Simulation summary

## Ir2As2TeSe [P21]
vdW-DF2 results
energy of mixing from IrAsTe and IrAsSe in the P213 structure: 19.01 meV/atom